Calculated properties

DFT-HSE06 predicts that the (110) surface of Mg2MnGaN4 (Pmn21) (8.5 Å film) has a magnetic moment per atom of 0.25 μ_B/atom.